Q: What does LDA give for TeAsBr in P3m1?
A: The lowest optical phonon at the zone centre (negative if imaginary) is 87.68 cm⁻¹.

Q: What does PET-MAD-S 1.6 (machine-learned potential) give for TlSe-type In0.5Ga0.5Te (+2% biaxial strain in the (110) plane, other dimensions held)?
A: The lowest optical phonon at the zone centre (negative if imaginary) is -31.91 cm⁻¹.

Task: estimate the SevenNet-0 (machine-learned potential) result for TaSi in Pnma (+1% uniaxial strain along [001]).
Answer: lowest optical phonon at the zone centre (negative if imaginary) 42.54 cm⁻¹

Q: What does SevenNet-0 (machine-learned potential) give for Mn2ZrO6 in P-31m (remark: not the ground state)?
A: The lowest optical phonon at the zone centre (negative if imaginary) is 156.1 cm⁻¹.

Task: estimate the rVV10 result for Zr3SnSTe7 in P3m1 (-1.2% biaxial strain in the (0001) plane).
Answer: lowest optical phonon at the zone centre (negative if imaginary) 12.91 cm⁻¹

Q: What does PBEsol give for In2Ga2PSbAs2 in Pm (on the lattice of In2Al2PSbAs2)?
A: The lowest optical phonon at the zone centre (negative if imaginary) is 49.37 cm⁻¹.

Q: What does EAM (force field) give for Mo5Ta in P2/m (-1% uniaxial strain along [100])?
A: The lowest optical phonon at the zone centre (negative if imaginary) is 140.7 cm⁻¹.

Q: What does PBEsol give for BePbSb2 in I-42d (-1% biaxial strain in the (100) plane)?
A: The lowest optical phonon at the zone centre (negative if imaginary) is 38.75 cm⁻¹.

Task: estimate the PET-OMAD-S (machine-learned potential) result for Zn3Cd3S2Te4 in P3m1.
Answer: lowest optical phonon at the zone centre (negative if imaginary) 22.01 cm⁻¹

Task: estimate the PET-OMat-S (machine-learned potential) result for CaAg4P2 in R-3m.
Answer: lowest optical phonon at the zone centre (negative if imaginary) 51.15 cm⁻¹

Task: estimate the PBEsol+D3(BJ) result for ordered Mg0.75Hg0.25S in Cmmm.
Answer: lowest optical phonon at the zone centre (negative if imaginary) 69.23 cm⁻¹

Task: estimate the r²SCAN result for NiIr2Ta in P4/mmm.
Answer: lowest optical phonon at the zone centre (negative if imaginary) 116.6 cm⁻¹